DFT results

| Crystal | Method | Result |
|---|---|---|
| Au(111) [Fm-3m]/CaMg₂As₂(0001) [P-3m1] stack | r²SCAN+rVV10 | shortest nearest-neighbor distance across the interface 2.64 Å; interface dipole (ID) 1.80 eV |
| LaBi(100) [Fm-3m]/MgSb₂O₆(100) [P4₂/mnm] stack | r²SCAN+rVV10 | shortest nearest-neighbor distance across the interface 2.19 Å; interface dipole (ID) -2.48 eV |
| MnPt(001) [P4/mmm]/BaZrO₃(100) [Pm-3m] stack | r²SCAN+rVV10 | shortest nearest-neighbor distance across the interface 2.06 Å; interface dipole (ID) 1.80 eV |
| NbRh₃(100) [Pm-3m]/PbTe(110) [Fm-3m] stack, lattice match 3 | r²SCAN+rVV10 | shortest nearest-neighbor distance across the interface 2.57 Å; interface dipole (ID) 0.456 eV |
| TiN(100) [Fm-3m]/LiF(100) [Fm-3m] stack, lattice match 2 | r²SCAN+rVV10 | shortest nearest-neighbor distance across the interface 2.21 Å; interface dipole (ID) 0.834 eV |
| Cs₂O(0001) [R-3m]/C(110) [Fd-3m] stack | r²SCAN+rVV10 | shortest nearest-neighbor distance across the interface 3.39 Å |
| Ag₃Sn(100) [Pmmn]/AlGaN₂(110) [Pmc2₁] [wurtzite (10-10)] stack, lattice match 2 | r²SCAN+rVV10 | shortest nearest-neighbor distance across the interface 2.19 Å; interface dipole (ID) 0.148 eV |
| Fe(111) [Im-3m]/Cs₂ZrCl₆(111) [Fm-3m] stack | r²SCAN+rVV10 | shortest nearest-neighbor distance across the interface 2.45 Å; interface dipole (ID) 0.730 eV |
| Fe(100) [Im-3m]/ScF₃(100) [Pm-3m] stack, lattice match 2 | r²SCAN+rVV10 | shortest nearest-neighbor distance across the interface 2.04 Å; interface dipole (ID) -1.02 eV |
| ScAs(100) [Fm-3m]/TiO₂(100) [P4₂/mnm] stack | r²SCAN+rVV10 | shortest nearest-neighbor distance across the interface 2.07 Å; interface dipole (ID) -1.16 eV |
| P63/mmc PtSb(10-10) on Pm-3m KMgH3(100) | r²SCAN+rVV10 | shortest nearest-neighbor distance across the interface 1.89 Å; interface dipole (ID) 2.70 eV |
| Imm2 Cu2SnTe3(010) on P42/nmc ZrO2(001), fit 3 | r²SCAN+rVV10 | shortest nearest-neighbor distance across the interface 2.97 Å; interface dipole (ID) -0.161 eV |